formula & symmetry & system & theory & energy of formation [eV] \\
\hline
Hf$_2$NbAg & P4/mmm & Hf$_{Nb}^{0}$, pure-element reservoirs, 32-atom supercell & MACE-MPA-0 (machine-learned potential) & 0.32 \\
CdHg5S6 & P1 & neutral Hg-on-S antisite (next to 2 Hg), 24-atom cell, from the pure elements & rVV10 & 1.73 \\